DFT results

compound  symmetry  case  method  remark  result
Mo$_3$VSe$_8$  No. 25  -  GFN1-xTB (tight binding)  doubtful: it relaxed to a cell whose proportions differ from the given one's by over 8%  density of states within about 0.4 eV of the Fermi level 0.527 states/eV per atom
HfVS$_4$  -  2D form, +1.6% uniaxial strain in its plane, at right angles to a shortest lattice vector  DFT (LDA)  -  magnetic moment 0.15 μB per atom